Simulation summary

Formula; Space group; System; Method; Remark; Result
AlBSb2; R3m; Ga substituting for Al, 1 in 7; PBEsol; -; ΔE_sub -0.15 eV
ordered Sb2S1.5Se1.5; Pmc2_1, orthorhombic; As incorporated on the Se sublattice (As_Se) (5-fold site), 1 out of 12; PBE+D3(BJ); doubtful: the moment doesn't fit the electron count, so bands are partly filled on this k-mesh; "total spin moment per cell 0.685 μ_B; highest spin moment of any atom 0.115 μ_B"
Ca4In4SbAs3; R3m; Si substituting for Sb, 1 in 4; PBE+D3(BJ); doubtful: it includes the strain energy of another functional's geometry; ΔE_sub 1.20 eV
ordered ZnIn0.5Al1.5O4; Cm, monoclinic; Li incorporated on the Zn sublattice (Li_Zn) (site 2 of 2), 1 out of 4; MACE-MPA-0 (machine-learned potential); -; ΔE_sub -0.02 eV